Calculated properties

Formula; System; Theory; Remark; Result
amorphous In-Ga-Zn oxide (In:Ga:Zn = 1:1:2); "O atom (neighbours Ga at 1.84 Å (which has 4 O), Ga at 1.85 Å (3 O), In at 2.13 Å (6 O); 2.73 Å from the defect) at an O vacancy holding one H (charge +1; as H on metal; the missing O was bonded to 2 Ga and 1 Zn; nearest metals Ga at 1.8 Å, Ga at 2.1 Å, Ga at 3.2 Å, Zn at 3.4 Å and Zn at 3.4 Å)"; r2SCAN; "such values missed their lab check; a learned potential made the glass; includes a lasting rearrangement of the glass"; "nuclear quadrupole coupling constant C_Q of ¹⁷O 5.98 MHz; EFG asymmetry parameter η 0.23"
the reaction WO2Br* → WO2* + Br* on W(110); -; optB88-vdW//rev-vdW-DF2; "the same calculation in rev-vdW-DF2 missed its lab check; an earlier saddle may be higher"; activation energy (Ea) relative to the adsorbed reactant state 0.34 eV
the gas-phase reaction Ag(NEt2) → Ag + NEt2; -; a collision-limit estimate on PBE0-D3(BJ); not checked against measurements; "maximum possible log10 k∞ at 200 °C, k∞ in s⁻¹ 4.0; maximum possible log10 k∞ at 300 °C, k∞ in s⁻¹ 6.1; maximum possible log10 k∞ at 400 °C, k∞ in s⁻¹ 7.6"
beta-silicon nitride; Sn atom occupying a Si lattice site, neutral, 1e20 defects/cm³, averaged over directions; PBEsol (partly with r2SCAN force constants) + T-matrix and Boltzmann transport; "the same calculation in r2SCAN missed its lab check; may not be converged in the phonon mesh; this method makes the pure crystal's conductivity far too high"; "κ_lat at 300 K with the defects modeled as pure mass disorder 73.0 W m-1 K-1; lattice thermal conductivity at 300 K with defect scattering from force-constant changes only 99.2 W m-1 K-1"
NH₂* → NH* + H* on the Al-terminated θ-CuAl₂(001) surface; -; optB88-vdW//rev-vdW-DF2; the same calculation in rev-vdW-DF2 missed its lab check; activation energy (Ea) relative to the adsorbed reactant state 1.17 eV
bare Mo(110) slab; "surface Mo atom (bonded to 10 Mo, and to Cl of the adsorbate; level with the adsorbate-free surface's top heavy atom; one of 4 alike) beside reacted AlCl3 (split into AlCl (on Mo) and 2 × Cl (on Mo)), coverage 0.89 per nm²"; r2SCAN ΔSCF on r2SCAN+rVV10 geometries; "its lab check passed, but had no case like this; other products may be lower"; "molybdenum 3d5/2 electron binding energy below the Fermi level after calibration against a single experimental peak 227.75 eV; Mo 3d5/2 chemical shift referenced to the substrate's own Mo 3d5/2 line -0.15 eV; initial-state contribution to the Mo 3d5/2 core-level shift relative to the substrate peak 0.00 eV; final-state (screening) contribution to the Mo 3d5/2 binding energy shift from the substrate line -0.15 eV"
free pair of neutral gallium and antimony atoms; lowest electronic state found, relative to the separate atoms; scalar-relativistic ωB97M-V; not checked against measurements; "interaction potential at an internuclear distance of 0.3 Å 9606.6 eV; interaction potential at an internuclear distance of 0.35 Å 6461.0 eV; interaction potential at an internuclear distance of 0.4 Å 4555.8 eV; interaction potential at an internuclear distance of 0.45 Å 3232.1 eV; interaction potential at an internuclear distance of 0.5 Å 2303.5 eV; interaction potential at an internuclear distance of 0.6 Å 1264.2 eV"
gaseous SiH2BrI; name: bromoiodosilane; ωB97X-D3(BJ); -; "Hirshfeld partial charge on silicon 0.27 e; Hirshfeld net atomic charge on each hydrogen -0.06 e; Hirshfeld partial charge on bromine -0.10 e; Hirshfeld partial charge on iodine -0.06 e"